{"compound": "Pt3Ir5Si4", "space_group": "P3m1, no. 156", "system": "at the lattice parameters of Pt3Ni5Si4", "method": "DFT (PBE)", "calculated band gap [eV]": 0.0}
{"compound": "LiNa2CuSe2", "space_group": "P-6m2, no. 187", "system": "under biaxial strain of +1% in the (0001) plane", "method": "PBEsol0", "calculated smallest direct gap [eV]": 2.144}
{"compound": "GaN", "system": "+2% equibiaxial strain in (0001), other strain components zero", "method": "Stillinger-Weber (force field)", "energy relative to the unstrained cell [meV/atom]": 13.86, "mean in-plane stress, positive in tension [GPa]": 9.356}
{"compound": "BiAlPAs", "space_group": "Pmm2, no. 25", "method": "SevenNet-0 (machine-learned potential)", "lowest optical phonon at the zone centre (negative if imaginary) [cm⁻¹]": 60.47}
{"compound": "Se3Cl2", "space_group": "P2_1/c, no. 14", "method": "HSE06@PBE", "calculated band gap [eV]": 2.4}
{"compound": "Zr2TaC", "space_group": "P63/mmc", "method": "PET-OMat-S (machine-learned potential)", "remark": "without LO-TO splitting", "highest zone-center phonon frequency [cm-1]": 540}
{"compound": "AlB3P4", "space_group": "Imm2", "method": "HSE06@PBE", "calculated band gap [eV]": 1.3}
{"compound": "PbSi7C4Ge4", "space_group": "P3m1, no. 156", "system": "under an applied pressure of 7.5 GPa", "method": "DFT (PBEsol)", "change in volume [%]": -7.678}
{"compound": "TiTaSiGe", "space_group": "Pmmm, no. 47", "system": "under biaxial strain of -2% in the (001) plane", "method": "rev-vdW-DF2", "density of states within about 0.2 eV of the Fermi level [states/eV per atom]": 0.472, "energy relative to the unstrained cell [meV/atom]": 7.491, "mean in-plane stress, positive in tension [GPa]": -3.821}
{"compound": "NiAs-type TiTe", "method": "DFT (PBEsol)", "calculated band gap [eV]": 0.0}
{"compound": "BN", "space_group": "P-6m2, no. 187", "system": "+2% equibiaxial strain in (0001), other strain components zero", "method": "rev-vdW-DF2", "lowest optical phonon at the zone centre (negative if imaginary) [cm⁻¹]": 53.65}
{"compound": "Pd", "system": "under an applied pressure of 3 GPa", "method": "DFT (PBE)", "density of states within about 0.2 eV of the Fermi level [states/eV per atom]": 2.226, "mean Fermi velocity [10⁵ m/s]": 2.821}
{"compound": "δ-WN", "space_group": "P-6m2", "system": "-1.2% biaxial strain in the (0001) plane", "method": "DFT (PBE)", "lattice constant a [Å]": 2.837, "lattice constant c [Å]": 2.937, "density [g/cm³]": 16.05, "mean distance to the nearest neighbour [Å]": 2.200, "shortest distance from W to its first shell of neighbours [Å]": 2.200, "longest distance from W to its first shell of neighbours [Å]": 2.200, "measured": "unstrained WN (hexagonal, P-6m2): density = 15940 kg/m³; unstrained WN (simple hexagonal, P-6m2): a = 2.893, c = 2.826 Å (298 K)"}
{"compound": "La2GaAlO6", "space_group": "R-3", "method": "HSEsol", "calculated smallest direct gap [eV]": 5.972}
{"compound": "CrMoN2", "space_group": "Pnnm", "method": "SevenNet-l3i5 (machine-learned potential)", "remark": "doubtful: the cells may differ in a second way, such as a distortion that only some of them made, so their differences needn't come from the stated change", "energy relative to the Cc order [meV/atom]": -9.074}
{"compound": "BaMgTe2O7", "space_group": "Ama2, no. 40", "system": "under uniaxial strain of +3% in the [100] direction, other dimensions fixed", "method": "DFT (PBE)", "remark": "doubtful", "hole mass (harmonic mean over directions) [m_e]": 2.144}